First-principles data

monoclinic Pd₂CoTe₂ [#5] by anisotropic Eliashberg theory in PBEsol => critical temperature within the anisotropic Migdal–Eliashberg formalism 0.2 K
cubic Mn₄MoTa₃ [#229] by anisotropic Eliashberg theory in PBEsol => critical temperature within the anisotropic Migdal–Eliashberg formalism 0.2 K
Ba2V5As5 [I4/m] by anisotropic Eliashberg theory in PBEsol => critical temperature within the anisotropic Migdal–Eliashberg formalism 0.6 K
TcMn6Os [P-6m2] by anisotropic Eliashberg theory in PBEsol => critical temperature within the anisotropic Migdal–Eliashberg formalism 10.9 K
orthorhombic BiCu [#51] by anisotropic Eliashberg theory in PBEsol => critical temperature within the anisotropic Migdal–Eliashberg formalism 1.1 K; vs experiment: BiCu (phase not stated): superconducting temperature = 1.33 K
hexagonal Cd₂Ti [#191] by anisotropic Eliashberg theory in PBEsol => critical temperature within the anisotropic Migdal–Eliashberg formalism 0.5 K
tetragonal NiCaN [#131] by anisotropic Eliashberg theory in PBEsol => critical temperature within the anisotropic Migdal–Eliashberg formalism 0.0 K